Calculated properties

According to r2SCAN ΔSCF, aluminum at the gallium position neighboring scandium at the gallium position in wurtzite GaN (charge 0, atom: N with 1 Al at 1.88 Å, 2 Ga at 1.94 Å and 1 Sc at 2.07 Å, 1.9 Å from the defect) (remark: such values missed their lab check) has a core-level N 1s binding-energy shift (relative to the perfect crystal) of -0.49 eV, an initial-state part of the N 1s shift (relative to the perfect crystal) of -0.66 eV and a final-state (screening) part of the N 1s shift (relative to the perfect crystal) of 0.17 eV.
At the r²SCAN level, calcium at the aluminum position neighboring magnesium at the aluminum position in alpha-Al2O3 (lowest-energy configuration for each charge state) (remark: not checked against measurements) shows a relaxation volume (charge -1, Fermi level at the valence band top) of 16.3 Å³ and a relaxation volume (charge -1, Fermi level at the conduction band bottom) of 8.3 Å³.
At the ωB97M-V/SMD//B3LYP-D4 level, the second intermediate in the aqueous oxidation of the Ge-Ge bond of GeH(GeH3)(OH)-GeH3 (a cluster model of germanium) by H2O2 with HCl (3 further explicit waters, etchant at 1 mol/L, its parts already together, multistep oxidation; at this point: adduct) shows a Ge-Ge Wiberg bond order (bond to the leaving group) of 0.96, an intrinsic atomic orbital charge on the central Ge of 0.51 e and an intrinsic atomic orbital charge on the leaving Ge of 0.29 e.
At the PBEsol on r2SCAN geometries level, tungsten diffusing by the vacancy mechanism in Ni2Al3 (P-3m1) (substituting for Ni, as a complex with a vacant Ni site) (remark: the same calculation in r2SCAN missed its lab check; an upper bound) shows an activation energy of diffusion at a fixed vacancy concentration of 1.58 eV.
According to LAK on r2SCAN geometries, a Zn atom (bonded to 4 O; 3.49 Å from the defect) at interstitial H (charge -1; as a hydroxyl; nearest metals Zn at 2.5 Å, Zn at 2.7 Å, In at 2.7 Å, In at 3.0 Å and In at 3.0 Å) in amorphous indium-zinc oxide (2:1 In:Zn) (remark: such values missed their lab check; a learned potential made the glass; the structure isn't a minimum in HSE06; it may ionize in a larger cell; metals trap two of the electrons, and in HSE06 such forms are almost never as stable as charge +1; includes a lasting rearrangement of the glass) has a quadrupole coupling C_Q of ⁶⁷Zn of -23.4 MHz.
At the r2SCAN+rVV10//rev-vdW-DF2 level, SiH2I adsorbed on Si-terminated MnP-type RhSi(011) (axes b < a < c) precovered with 4.4 PF3 per nm² (cell cross-section 1.58 nm^2) (remark: the same calculation in rev-vdW-DF2 missed its lab check on clean surfaces) shows a formation energy (against SiH4(g), HI(g) and H2(g)) of -1.21 eV and a change in adsorption energy from the clean surface (positive if weaker) of 1.27 eV.
According to r2SCAN ΔSCF on HSE06 geometries, an O atom (bonded to 2 Si at 1.64 to 1.65 Å with an angle of 157°; 2.6 Å from the defect's centre; 2.2 Å into the amorphous SiO2 from the interface) at an O vacancy (charge 0; 3.0 Å into the amorphous SiO2 from the interface) in a stack of SiO2 on (001)-oriented Si0.5Ge0.5 strained to match the silicon lattice (remark: atoms' shifts narrowly missed their lab check; one small model of the interface; the alloy is an ordered stand-in) has a core-level O 1s binding-energy shift (relative to the same atom without the defect) of -0.29 eV.
According to LAK on r2SCAN geometries, an O atom (bonded to 1 In, 1 Ga and 1 Zn at 1.82 to 2.16 Å) in amorphous oxide with a metal composition of In:Ga:Zn = 3:1:1 (non-defective cell, melt-quench realization 5) (remark: such values missed their lab check; a learned potential made the glass; the sign means little, as η is near 1) has a quadrupole coupling C_Q of ¹⁷O of -5.16 MHz.
According to HSE06, the F_O defect in a-In-Ga-O (In/Ga = 3/1) (O site, pre-defect bonds 1.89/1.98 Å to Ga and 2.15/2.45 Å to In, EF = EC, vs. ½F2 and ½O2) (remark: a learned potential made the glass; not checked against measurements; one site in one model; includes a lasting rearrangement of the glass) has a formation energy (charge +1) of -1.17 eV.
At the r²SCAN level, fluorine at the selenium position in MgZn3Se4 (P-43m) (atomically ordered alloy) shows a Bader charge of the F atom (defect charge +1) of -0.87 e and a Bader charge of the F atom (defect charge -1) of -0.90 e.
At the LAK on r2SCAN geometries level, an O atom (bonded to 1 In and 3 Zn; 2.96 Å from the defect) at an O vacancy holding one H (charge +1; as H on metal; the missing O was bonded to 2 In and 1 Zn; nearest metals Zn at 1.8 Å, In at 2.0 Å, In at 2.3 Å, In at 3.2 Å and Zn at 3.5 Å) in amorphous indium-zinc oxide (1:2 In:Zn) (remark: such values missed their lab check; a learned potential made the glass) shows a quadrupole coupling C_Q of ¹⁷O of 2.72 MHz.
At the LAK on r2SCAN geometries level, an O atom (bonded to 2 Ga and 1 Zn; 2.60 Å from the defect) at an O vacancy with one H 3.6 Å away (charge -1; as H on metal; the missing O was bonded to 2 Ga and 1 Zn; the metals nearest to the vacant site are Ga at 1.5 Å, Ga at 1.6 Å, Zn at 2.1 Å, Ga at 3.2 Å and Ga at 3.2 Å) in amorphous gallium-zinc oxide (2:1 Ga:Zn) (remark: such values missed their lab check; a learned potential made the glass; metals trap two of the electrons; includes a lasting rearrangement of the glass) shows a quadrupole coupling C_Q of ¹⁷O of 5.14 MHz.
According to rev-vdW-DF2, (CH3)2NNH2 adsorbed on the Mo(110) surface precovered with 10.7 × 10^14 F atoms/cm² (cell cross-section 1.12 nm^2) (remark: the layer rearranges into a higher form than its reference, and a lower one may exist; the layer has a lower arrangement that the search missed) has a net Bader charge on the adsorbate of 0.26 e, a work function change on adsorption of -1.05 eV and a highest harmonic wavenumber of the adsorbate of 3290 cm-1.
According to HSE06, Al-site Mg near the a-Al2O3/a-InGaZnO4 interface (within a-Al2O3, 0.5 Å beyond interface 2, first shell of 4 O) (remark: one site in one model; involves a charge at which the stack's own anions bond to each other; not converged with the cell's size; this method missed its lab check) has an effective correlation energy U (charge 0) of -0.07 eV.
At the r2SCAN on r2SCAN+rVV10 geometries level, reacted HBr (split into Br (on Hf) and H (on O)) on amorphous HfO2 with 6.7 F atoms/nm² (θ = 0.84 nm⁻²) (remark: one small patch, and a learned potential made the glass; the surface is metastable, as it has a lower form; other products may be lower) shows a shift of the vacuum level by the adsorbate (relative to the adsorbate-free surface) of 0.44 eV.
At the r2SCAN+rVV10 level, a bilayer of MoSiGeN4 (N-Ge-N-Mo-N-Si-N from the bottom) on MoSi2N4 in AbBcBbA CaAbAaC stacking (stacking sequence read from the bottom up, capital letters denote anions, lattice-matched by strain) (remark: not checked against measurements) shows a valence band maximum relative to the vacuum above (at Γ) of -4.891 eV, a share of the valence band maximum on layer 1 from the bottom of 98 %, a share of the valence band maximum on layer 2 from the bottom of 2 %, a conduction band minimum relative to the vacuum above (at K) of -3.679 eV, a share of the conduction band minimum on layer 1 from the bottom of 0.00 % and a share of the conduction band minimum on layer 2 from the bottom of 100 %.